Computed values

Compound	Case	Method	Remark	Eup − E_down per unit area [J/m2]
ferroelectric Pca2_1 Hf0.5Zr0.5O2(001) film sandwiched between Mo(110) electrodes under short-circuit conditions	8 cation planes thick, ordered alloy, bcc Mo strained to fit the film, abrupt single-domain model, polarization counted from cubic fluorite, with Mo in place of all the outermost cations and 1 O added for each outermost cation at its top interface	RPBE on r2SCAN+rVV10 geometries	not checked against measurements; an energy is sensitive to spin	-0.89
short-circuited RhAl/PbZr0.5Ti0.5O3/RhAl (001) heterostructure with Rh-terminated RhAl and with PbZr0.5Ti0.5O3 in the tetragonal P4mm phase	16 cation planes thick, ending in (Zr,Ti)O2 below and PbO above, ordered alloy, CsCl-type RhAl strained to fit the film, abrupt single-domain model	PBEsol with a finer k-mesh on r2SCAN+rVV10 geometries	not checked against measurements; the electrode is strained by up to 5.2%	-0.21